Calculated properties

## In₂AlN₃ [Cmc2₁], uniaxial strain ε = -3% along [010]
PET-OMAD-S+D3(BJ) (machine-learned potential) results
energy relative to the unstrained cell: 6.730 meV/atom
uniaxial stress, positive in tension: -5.352 GPa

## Mo₂Sn₃S₁₀ [C2/m], uniaxial strain ∥ [010]: +2.4%, transverse dimensions constant
rev-vdW-DF2 results
energy relative to the unstrained cell: 4.697 meV/atom
uniaxial stress, positive in tension: 2.942 GPa

## InGaAl₂P₄ [R3m], under biaxial strain of -3% in the (0001) plane
PBE results
energy relative to the unstrained cell: 21.87 meV/atom
mean in-plane stress, positive in tension: -5.444 GPa

## ZrMoC₂ [P4/mmm], uniaxial strain ε = +1.5% along [001]
PET-OMAD-S (machine-learned potential) results
energy relative to the unstrained cell: 4.110 meV/atom
uniaxial stress, positive in tension: 7.433 GPa

## SrPbTi₂O₆ [P4/mmm], under biaxial strain of -2% in the (001) plane
MACE-MPA-0+D3(BJ) (machine-learned potential) results
energy relative to the unstrained cell: 11.44 meV/atom
mean in-plane stress, positive in tension: -7.854 GPa

## Mg₂CdPI₂Cl [P4/mmm], uniaxial strain ε = -2% along [001]
PET-OMAD-S (machine-learned potential) results
energy relative to the unstrained cell: 3.082 meV/atom
uniaxial stress, positive in tension: -2.023 GPa

## zinc-blende AlAs [F-43m], +1.6% biaxial strain in the (110) plane, other dimensions held
GFN1-xTB (tight binding) results
energy relative to the unstrained cell: 5.025 meV/atom
mean in-plane stress, positive in tension: 2.260 GPa

## Sn₄S₃Se₂Te₃ [Pm], uniaxial strain ∥ [010]: -3.6%, transverse dimensions constant
vdW-DF2 results
remark: doubtful: it includes the strain energy of another functional's geometry
energy relative to the unstrained cell: 60.70 meV/atom

## cuprite (Cu₂O), under biaxial strain of +3% in the (111) plane
LDA results
remark: doubtful: it includes the strain energy of another functional's geometry
energy relative to the unstrained cell: 13.46 meV/atom

## trigonal Te, uniaxial strain ε = +1.2% along [0001]
r2SCAN results
energy relative to the unstrained cell: 0.662 meV/atom
uniaxial stress, positive in tension: 0.477 GPa

## double perovskite MgLa₂TiO₆, uniaxial strain ε = +2% along [100]
MACE-MPA-0+D3(BJ) (machine-learned potential) results
energy relative to the unstrained cell: 3.373 meV/atom
uniaxial stress, positive in tension: 4.482 GPa

## SnSiO₄ [P6₃], under biaxial strain of -3% in the (0001) plane
MACE-MPA-0 (machine-learned potential) results
energy relative to the unstrained cell: 5.378 meV/atom
mean in-plane stress, positive in tension: -1.507 GPa

## 51R-SiC, uniaxial strain ε = +0.75% along [0001]
PBEsol results
energy relative to the unstrained cell: 0.957 meV/atom
uniaxial stress, positive in tension: 3.952 GPa

## thortveitite-type Cd₂As₂O₇, under biaxial strain of +0.75% in the (001) plane
PBE results
energy relative to the unstrained cell: 0.383 meV/atom
mean in-plane stress, positive in tension: 0.704 GPa

## MgNb₂O₆ [P4₂/mnm], -1.5% biaxial strain parallel to (001), zero out-of-plane strain
MACE-MPA-0 (machine-learned potential) results
energy relative to the unstrained cell: 5.985 meV/atom
mean in-plane stress, positive in tension: -5.554 GPa

## Ag3Cu3Sn2 [Pm], +0.8% uniaxial strain along [001]
PET-OMat-S (machine-learned potential) results
energy relative to the unstrained cell: 0.162 meV/atom
uniaxial stress, positive in tension: 0.368 GPa